Calculated properties

ClSV [C2/m] by r2SCAN+D3(BJ) => volume 18.2 Å³ per atom
Mg2Pd3Sb [P-3m1], neutral Pd-on-Mg antisite (site 1 of 3), 36-atom cell, from the pure elements by MS-PBEl (remark: doubtful: it includes the strain energy of another functional's geometry) => formation energy 0.99 eV
La3CuSnS7 [P63], Zn substituting for Cu, 1 in 4 by r2SCAN => substitution energy 0.59 eV
Ba2Se4Ti, slab cut parallel to the (100) plane, ~7 Å thick, indexed on the ordered crystal's axes, outermost Se replaced by S by r2SCAN (remark: doubtful: the smearing may have much effect on the result) => electron affinity 4.04 eV
Hf3NbAl8 [Cm], Zn substituting for Al (site 2 of 4), 1 in 24 by r2SCAN => density of states within about 0.4 eV of the Fermi level 0.349 states/eV per atom
CrPPd, slab cut parallel to the (10-10) plane, around 11 angstroms thick, outermost chromium swapped out for manganese by PBEsol => net magnetic moment 1.07 μB per atom
CeMnNi4 [F-43m] by r2SCAN => density of states within about 0.4 eV of the Fermi level 0.833 states/eV per atom, spin polarisation near the Fermi level -49.46 %, largest spin moment on one atom 4.063 μB
Cd4Hg3Te7 [R3m], manganese-for-cadmium substitution (Mn_Cd) (site 3 of 4), 1/12 substitution by HISS => calculated widest gap near the Fermi level 0.911 eV, calculated gap between filled and empty levels 0.911 eV, net spin moment of the cell 5 μB, largest spin moment on one atom 4.689 μB
As5Sc4Ti [I4/m], neutral vacant scandium site (Va_Sc), relative to the pure elements, supercell of 40 atoms by MACE-MPA-0 (machine-learned potential) => formation energy 4.01 eV
Ta6W5Ru [Immm], (001) surface, 13.6 Å film by HSE06 => density of states within about 0.2 eV of the Fermi level 0.564 states/eV per atom
ZrNiCuAl [F-43m], (110) surface, 6.5 Å film by r2SCAN+rVV10 => calculated band gap 0.00 eV
Ca2CdPSb [Cmc21] by PET-OMAD-S (machine-learned potential) => bulk modulus 45 GPa